Computed values

Li3SrTa4O12 (space group Im-3) by r2SCAN+rVV10 -> average volume per atom 11.1 Å³ per atom